DFT results

crystal & space group & system & experiment & method & remark & result \\
\hline
trigonal Hf$_{2}$TaS$_{2}$Se$_{4}$ & P3m1 & - & - & PET-OMat-S (machine-learned potential) & doubtful: it includes the strain energy of another functional's geometry & E$_{f}$ -1.20 eV/atom \\
HfTiO4 & P-421m & +1.6% biaxial strain in the (001) plane & HfTiO4 (orthorhombic, Pbcn): optical gap = 3.42 eV (film, as deposited, indirect allowed transition, XPS Hf:Ti 0.48:0.52, optical absorption) & vdW-DF2 & - & computed E$_{gap}$ 2.30 eV \\
C22H15Cl2O6P & P1 & - & - & rVV10 & doubtful & average electron effective mass 4.64 mₑ \\
tetragonal Cr$_{5}$Rh & P4/mmm & - & - & GGA-PBEsol & doubtful & magnetic moment per atom 0.29 Bohr magnetons per atom \\
rhombohedral ordered Sn$_{0.6}$Si$_{0.4}$ & R$\bar{3}$m & (0001)-plane biaxial strain: -1% & - & SCAN & - & average DOS within approximately ±0.2 eV of the Fermi level 0.055 states/eV per atom \\
monoclinic Fe$_{2}$Pt$_{2}$CuNi$_{2}$ & C2/m & - & - & GGA-PBEsol & - & average distance from the Cu site to its 12 nearest neighbors 2.582 Å \\
orthorhombic AgTiSnS$_{4}$ & Imma & - & - & r2SCAN meta-GGA & - & longest Ag bond length in the first coordination shell 2.523 Å \\
Nb3MnSi2Sn2 & P-6m2 & - & - & PET-OMat-S (machine-learned potential) & without LO-TO splitting & highest optical phonon frequency at Γ 421 cm⁻¹ \\
C18H12N2Se2 & P-1 & at 4 GPa & - & rVV10 & - & average DOS within approximately ±0.4 eV of the Fermi level 0.056 states/eV per atom \\
tetragonal CuPt$_{4}$Ni$_{3}$ & I4/mmm & - & - & r2SCAN meta-GGA & - & elastic constant C$_{13}$ 189.8 GPa; elastic constant C$_{33}$ 278.6 GPa; elastic constant C$_{44}$ 124.4 GPa; maximum spin magnetic moment on a single atom 1.011 Bohr magnetons; Poisson's ratio (Hill) 0.322; longitudinal sound speed in the polycrystalline material 4.676 km/s \\
tetragonal TiCoCu & P4/nmm & - & - & EAM (force field) & doubtful: it relaxed to a cell whose proportions differ from the given one's by over 8%; without LO-TO splitting & highest optical phonon frequency at Γ 278 cm⁻¹ \\
Lu2TeS & R-3m & - & - & LDA (VWN) & - & average DOS within approximately ±0.2 eV of the Fermi level 0.354 states/eV per atom; mean Fermi velocity ⟨v$_{F}$⟩ 3.876 10⁵ m/s \\